{"formula": "transition state of the gas-phase protolysis Ti(N(CH3)2)3Cp + HI → Ti(N(CH3)2)2CpI + HN(CH3)2", "case": "singlet path, step 2 of 2", "xc": "ωB97X-D3(BJ)", "magnitude of the imaginary frequency [cm-1]": 59, "total Hirshfeld charge on the first reactant's atoms [e]": 0.18}
{"formula": "a-InGaZnO4 model prepared by cooling at 3 K/ps", "case": "metal with a share of the trapped electrons at interstitial H (charge -1; with two electrons trapped on metals)", "xc": "HSE06 ΔSCF on r2SCAN geometries", "remark": "not checked against measurements; a learned potential made the glass; most sites may ionize in a larger cell; some sites aren't minima in HSE06; most sites include a lasting rearrangement of the glass; most sites are probably less stable than at charge +1", "scatter (1σ) of the core-level In 3d binding-energy shift (over 33 sites where that is In) [eV]": 0.36}
{"formula": "AlF(N(CH3)2)2 adsorbed on the Al-terminated (110) surface of D0₂₃ ZrAl3", "xc": "rev-vdW-DF2", "remark": "this method missed its lab check", "adsorption energy (negative if bound) [eV]": -3.10, "formation energy (against Al(s), CH4(g), NH3(g), HF(g) and H2(g)) [eV]": -1.13}
{"formula": "diffusion of Ge along the fcc Ir Σ5 (210)[001] symmetric tilt GB", "xc": "RPBE", "remark": "the same calculation in r2SCAN missed its lab check", "activation energy including any defect formation (along [001]) [eV]": 2.16, "activation energy including any defect formation (along [1-20]) [eV]": 2.85, "activation energy in the easiest direction minus the bulk's [eV]": -1.14, "activation energy in the easiest direction minus the bulk's, plus the segregation energy [eV]": -2.29}